* an O vacancy with added S near the interface of HfO2 on Si(001), 0.3 Å into the amorphous HfO2 from interface 1, the upper (001) face of Si against HfO2: HSE06 hybrid DFT (remark: one site in one model; shallow levels aren't counted; includes a wider rearrangement of the stack) stable charge with the Fermi level at the VBM of Si 2 e, stable charge with the Fermi level at the CBM of Si 0.00 e
* Si DB (O_3 back-bonds) with added S near the SiO2/Si(110) interface, 4.3 Å from interface 2 on the amorphous SiO2 side: HSE06 hybrid DFT (remark: one site in one model; shallow levels aren't counted; a lower structure may be missing) stable charge with the Fermi level at the VBM of Si 0.00 e, stable charge with the Fermi level at the CBM of Si -1 e
* a Si dangling bond (backed by two N and one O) with added S near the interface of Si4O5N2 on Si(001), 1.9 Å into the amorphous Si4O5N2 from interface 1: r2SCAN meta-GGA (remark: one site in one model; shallow levels aren't counted; a lower structure may be missing) stable charge with the Fermi level at the VBM of Si 0.00 e, stable charge with the Fermi level at the CBM of Si -1 e
* interstitial Si near the interface of HfO2/SiO2 on Si(001), 1.3 Å into the amorphous HfO2 from interface 2, the first interface of SiO2 with HfO2, bonded to 1 Hf + 3 O at charge +2, bonded to 3 O + 1 Si at charge 0: HISS (remark: one site in one model; shallow levels aren't counted; includes a wider rearrangement of the stack; its depth differs with its charge) stable charge with the Fermi level at the VBM of Si 2 e, stable charge with the Fermi level at the CBM of Si 1 e